First-principles data

Q: What does PBE give for B3C6P2N [P1, #1] (remark: doubtful: it includes the strain energy of another functional's geometry)?
A: The formation energy per atom is 0.1 eV/atom.

Task: estimate the r2SCAN+D3(BJ) result for In6As3Sb2P [P31m, #157].
Answer: formation energy per atom -0.3 eV/atom

Task: estimate the PBE+D3(BJ) result for Bi3AsSe6 [Cm].
Answer: formation energy per atom -0.3 eV/atom

Task: estimate the SevenNet-0 (machine-learned potential) result for MgPb4Se3Te2 [Cm].
Answer: formation energy per atom -0.6 eV/atom